Q: What does r2SCAN+rVV10//rev-vdW-DF2 give for CH$_{3}$OH* dissociation into CH$_{2}$OH* + H* on ScSi(010) (Sc/Si termination, c < a < b setting) (remark: not checked against measurements)?
A: The energy change of the surface reaction, each species adsorbed on its own is -0.07 eV.

Task: estimate the HSE06-D3(BJ)//r2SCAN+rVV10 result for the etch step F2(g) → F (on a further Si and a further Si) + F (on the site's neighbour Si), with the surface's Si-Si parted (the first reaction of F2 near the Si-Si back bond of (*Si)2(*SiH)SiH; biaxially strained by -2%) on Si(100)-(2×1), with one H on each dimer atom (1.14 nm² cell) (remark: not checked against measurements).
Answer: reaction energy from separated reactants to product -5.19 eV

Q: What does ωB97M-V//r2SCAN+rVV10 give for the ligand transfer F* + HCl → Cl* + HF, which hands Cl to the added Zn atom (originally bonded to 5 F) on ZnF$_{2}$(110) with a single extra ZnF$_{2}$ formula unit (periodic surface cell, 1.65 nm² in area) (remark: not checked against measurements; the product has a lower form)?
A: The net reaction energy including product desorption, relative to the separated reactants is -0.08 eV and the E$_{des}$(product) is 0.76 eV.

Q: What does rev-vdW-DF2 give for the elementary step SiH$_{2}$I$_{2}$* → SiH$_{2}$I* + I* on the Si termination of tetragonal MoSi$_{2}$(112) at 8.1 nm⁻² Cl precoverage (slab area 1.24 × 10⁻¹⁴ cm² per cell) (remark: not checked against measurements; the surface itself rearranges; the layer rearranges into a higher form than its reference, and a lower one may exist; the layer rearranges into a lower form than its reference; the layer has a lower arrangement that the search missed; may include a further rebuilding of the surface)?
A: The energy change of the surface reaction, each species adsorbed on its own is 1.10 eV.

Task: estimate the r2SCAN+rVV10//rev-vdW-DF2 result for the decomposition of surface-bound CO$_{2}$ to surface-bound CO and oxygen adatom on Ir(100) (remark: not checked against measurements).
Answer: energy change of the surface reaction, each species adsorbed on its own -0.84 eV

Q: What does rev-vdW-DF2//r2SCAN+rVV10 give for the etch step (*N)2(*NH)SiF + CHF3(g) → (*N)2SiF2 + *NH(CHF2) (CHF3 breaking the Si-N back bond (to *NH)) on a-Si$_{3}$N$_{4}$ with coverages of 4.3 nm⁻² for F and 4.3 nm⁻² for NH (attack on the 1.69 Å bond of the Si with pre-reaction bonds to F (1.59 Å) and N (1.69, 1.80, 1.84 Å), in a cell of 1.16 nm²) (remark: not checked against measurements; its edge-sharing tetrahedra may be unusually reactive; one patch of a glass that a learned potential made; one site of one small amorphous model; other bonds change too; the surface is metastable, as it has a lower form)?
A: The reaction energy from separated reactants to product is -2.60 eV.

Task: estimate the rev-vdW-DF2 result for the dissociation of adsorbed Mo(PF$_{3}$)$_{6}$ into adsorbed Mo(PF$_{3}$)$_{5}$ and PF$_{3}$ on the Si-terminated Mo$_{5}$Si$_{3}$(110) surface (remark: this method puts whole depositions too far uphill).
Answer: energy change of the surface reaction, each species adsorbed on its own -0.85 eV

Task: estimate the optB88-vdW//rev-vdW-DF2 result for the reaction CH$_{3}$CH$_{2}$I* → C$_{2}$H$_{5}$* + I* on Ru(0001) precovered with 1.3 COD per nm² (1.59 nm² cell, cod: 1,5-cyclooctadiene) (remark: not checked against measurements).
Answer: energy change of the surface reaction, each species adsorbed on its own -1.51 eV

Task: estimate the r2SCAN+rVV10//rev-vdW-DF2 result for the reaction H2O* + Cl* → HCl* + OH* on Mo(321) precovered with 7.2 Cl per nm² (1.11 nm² cell) (remark: not checked against measurements).
Answer: energy change of the surface reaction, each species adsorbed on its own 0.86 eV

Task: estimate the RPBE//rev-vdW-DF2 result for the reaction Al(N(CH3)2)(acac)* → Al(N(CH3)2)* + acac* on Al/Cu-terminated η2-CuAl(001) (axes b < c < a) (acac: acetylacetonate) (remark: this method puts whole depositions too far uphill).
Answer: energy change of the surface reaction, each species adsorbed on its own 0.25 eV

Q: What does optB88-vdW//rev-vdW-DF2 give for SiH$_{3}$Cl* → SiH$_{3}$* + Cl* on the Si-terminated NiSi$_{2}$(111) surface with 5.2 CH$_{2}$CHCH$_{2}$/nm² preadsorbed (slab area 1.15 × 10⁻¹⁴ cm² per cell) (remark: not checked against measurements; the surface itself rearranges; the layer has a lower arrangement that the search missed; the search may have missed a lower arrangement of the layer)?
A: The energy change of the surface reaction, each species adsorbed on its own is -0.30 eV.

Q: What does RPBE//rev-vdW-DF2 give for the reaction Ru(Me-amd)* → Ru(CH3NC(CH3)NCH2)* + H* on Al/Ru-terminated RuAl(110) (Me-amd: N,N'-dimethylacetamidinate) (remark: this method puts whole depositions too far uphill)?
A: The energy change of the surface reaction, each species adsorbed on its own is 0.19 eV.

Task: estimate the RPBE//rev-vdW-DF2 result for the reaction cyclo[CCH(O)CH2CH2CCHCH2CH2]* → cyclo[CCH(O)CH2CH2CCHCHCH2]* + H* on Rh(100) (remark: not checked against measurements).
Answer: energy change of the surface reaction, each species adsorbed on its own -0.44 eV

Q: What does HSE06-D3(BJ)//r2SCAN+rVV10 with a ωB97M-V cluster correction give for the etch step F(g) → F (on its neighbour Ge), with the surface's Ge-Ge parted (the first reaction of F• near the Ge-Ge chain bond of (*Ge)(*GeF)2GeF) on Ge(110), with one F on each top Ge atom (1.36 nm² cell) (remark: not checked against measurements)?
A: The reaction energy from the separated reactants to the product is -2.86 eV.

Task: estimate the rev-vdW-DF2 result for the reaction HF* → F* + H* on Co/Si-terminated CoSi2(110) (remark: not checked against measurements).
Answer: energy change of the surface reaction, each species adsorbed on its own -1.23 eV

Q: What does rev-vdW-DF2 give for the surface reaction SiH$_{2}$Cl$_{2}$* → SiHCl$_{2}$* + H* on CoSi (100), Co/Si-terminated, carrying 1.9 EtCp per nm² beforehand (slab area 1.56 × 10⁻¹⁴ cm² per cell) (remark: not checked against measurements; it may split as it lands)?
A: The energy change of the surface reaction, each species adsorbed on its own is 0.19 eV.

Q: What does rev-vdW-DF2 on r2SCAN+rVV10 geometries give for the reaction Na-O + NH3 → Na-NH2 + H-O of one molecule with one Na-O bond in Na$_{2}$Si$_{2}$O$_{5}$ with an amorphous structure (minimum over the sampled bonds of this type) (remark: the same calculation in r2SCAN+rVV10 missed its lab check on reaction energies; a learned potential made the glass; the search is unsure in glasses with a metal; includes a lasting rearrangement of the glass)?
A: The reaction energy ΔE referenced to the isolated molecule and the bare glass, negative if favorable is 0.37 eV.

Q: What does PBE0-D3(BJ) on r2SCAN+rVV10 geometries give for the reaction Ga-O + HCl → Ga-Cl + H-O of one molecule with one Ga-O bond in Ga$_{2}$O$_{3}$ with an amorphous structure (minimum over the sampled bonds of this type) (remark: the same calculation in r2SCAN+rVV10 missed its lab check on reaction energies; a learned potential made the glass; the search is unsure in glasses with a metal; the attacked bond doesn't fully break)?
A: The reaction energy ΔE referenced to the isolated molecule and the bare glass, negative if favorable is -1.65 eV.

Task: estimate the optB88-vdW//rev-vdW-DF2 result for the reaction H2* + F* → HF* + H* on Si-terminated ZrSi2(021) (axes c < a < b) (remark: not checked against measurements).
Answer: energy change of the surface reaction, each species adsorbed on its own 0.67 eV

Q: What does rev-vdW-DF2//r2SCAN+rVV10 give for the reaction BH3 → BH2* + H* (dissociative adsorption) on bare Pt(111) (1.07 nm² cell) (remark: not checked against measurements; its electronic state is in doubt; other bonds change too)?
A: The reaction energy relative to the separated reactants is -2.82 eV.

Task: estimate the optB88-vdW//rev-vdW-DF2 result for the reaction CH3CH(CH3)CH3* → CH3CH(CH2)CH3* + H* on Al-terminated γ-TiAl(110) precovered with 4.4 Al(CH3) per nm² (slab area 1.37 × 10⁻¹⁴ cm² per cell) (remark: not checked against measurements).
Answer: energy change of the surface reaction, each species adsorbed on its own 0.85 eV

Q: What does r2SCAN+rVV10//rev-vdW-DF2 give for CO$_{2}$(ads) → CO(ads) + O(ads) on Al-terminated D023-ZrAl$_{3}$(110) (remark: not checked against measurements)?
A: The energy change of the surface reaction, each species adsorbed on its own is -1.18 eV.

Q: What does r2SCAN+rVV10 give for the reaction N-AlEt2* + NH2 → N-AlEt(CH2CH2)* + NH3 (hydrogen abstraction by a radical; following N-H* + AlEt3 → N-AlEt2* + C2H6; the grafted Al is bonded to one N and one NH2 of the surface) on AlN(10$\bar{1}$0) surface with one NH$_{2}$ bonded to each topmost Al atom and one H to each topmost N atom (simulation box cross-sectional area: 0.93 nm2) (remark: not checked against measurements)?
A: The energy of the separated products relative to the separated reactants is -0.66 eV, the E(adsorbed products before desorption) − E(separated reactants) is -1.10 eV and the ΔE$_{des}$ (gaseous product) is 0.44 eV.

Q: What does rev-vdW-DF2 give for the reaction Ni(iPr-dad)* + O* → Ni* + CH3CH(CH3)NCH(O)CHNCH(CH3)CH3* on Ni(111) (iPr-dad: 1,4-diisopropyl-1,4-diazabutadiene) (remark: this method puts whole depositions too far uphill)?
A: The energy change of the surface reaction, each species adsorbed on its own is 1.47 eV.